Task: estimate the r2SCAN on HSE06 geometries result for a zirconium-site vacancy (V<sub>Zr</sub>) in monoclinic ZrO<sub>2</sub> [P2<sub>1</sub>/c] (charge -1, spin 1/2, about C1 symmetry, nucleus: Zr with 7 O at 2.06 to 2.28 Å, 5.8 Å from the atom with the most spin) (remark: the state is in doubt; the isotropic part lacks core polarization; in a test radical the isotropic part was over 25% off the all-electron value).
Answer: axial hyperfine parameter b of ⁹¹Zr (defined by A∥ = a + 2b) -0.12 MHz

Q: What does PBEsol on HSE06 geometries give for the complex formed by fluorine at the oxygen position and hydrogen at an interstitial site (F<sub>O</sub>–H<sub>i</sub>) in ordered Hf<sub>0.5</sub>Zr<sub>0.5</sub>O<sub>2</sub> [Pc] (polar orthorhombic phase, Hf and Zr in alternate (001) planes, charge +1, spin 1/2, on the O site with 1 Hf and 2 Zr at a mean 2.11 Å, about C1 symmetry, nucleus: Zr with 6 O at 2.10 to 2.40 Å and 1 F at 2.20 Å, with the most spin) (remark: hardly checked against measurements for such a metal; this charge is never the stable one; the orbital term is left out, and may be large; the isotropic part lacks core polarization)?
A: The axial hyperfine parameter b of ⁹¹Zr (defined by A∥ = a + 2b) is -11.4 MHz.